Computed values

Q: What does transition-state theory on r2SCAN+rVV10 (no better than guessing on published processes) give for the initial uptake of tricarbonyl(trimethylenemethane)ruthenium after the inhibitor 3-hexyne (100 Pa; a full layer wherever it stays) on clean Mo(110) compared with amorphous SiO2 with an OH density of 4.1 nm⁻² (precursor partial pressure 10 Pa) (remark: this method missed its lab check on sticking probabilities; first steps on ideal surfaces, not a film's selectivity; one patch of a glass that a learned potential made; the reference surface relaxed to a lower form; the slab has a lower form; this approach missed its lab check on selectivity; uptake on Mo(110) is rough)?
A: The orders of magnitude by which uptake on Mo(110) is faster than on SiO2 at 150 °C is -14.1.